H2 Na1 Rb1 (Amm2) by r2SCAN => Rb–neighbour distance averaged over the 6 closest atoms 2.873 Å
Au3 Cl3 Cs3 K2 Rb1 (Cm) by r2SCAN => Rb–neighbour distance averaged over the 6 closest atoms 3.390 Å, K–neighbour distance averaged over the 6 closest atoms 3.304 Å